Computed values

TlHgVO5 in C2/c | r²SCAN | volume: 14.8 Å³ per atom
LaPt4Al in Cmmm | r²SCAN | mean Bader charge (La): 1.73 e | mean Bader charge (Pt): -0.95 e | mean Bader charge (Al): 2.07 e